Formula; Symmetry; Method; Remark; Result
HfZrS4; P21/m; PBEsol; -; "shear modulus (Hill average) 41.14 GPa; Young's modulus (Hill average) 105.8 GPa; Poisson's ratio (Hill average) 0.287; longitudinal speed of sound in a polycrystal 4.932 km/s; transverse speed of sound in a polycrystal 2.697 km/s"
InGaN2; P-4m2; rev-vdW-DF2; -; "shear modulus (Hill average) 69.15 GPa; Young's modulus (Hill average) 178.9 GPa; elastic constant C11 257.3 GPa; elastic constant C12 56.49 GPa; elastic constant C13 117.6 GPa; elastic constant C33 201.2 GPa"
AlGa3N4; P3m1; PBEsol; -; "shear modulus (Hill average) 109.5 GPa; Young's modulus (Hill average) 276.1 GPa; elastic constant C11 352.5 GPa; elastic constant C12 130.3 GPa; elastic constant C13 95.51 GPa"
L12 Pt3Fe; -; SevenNet-l3i5 (machine-learned potential); not the ground state; "shear modulus (Hill average) 102.4 GPa; Young's modulus (Hill average) 276.1 GPa; elastic constant C11 400.8 GPa; elastic constant C12 252.4 GPa; elastic constant C44 127.1 GPa; Poisson's ratio (Hill average) 0.348"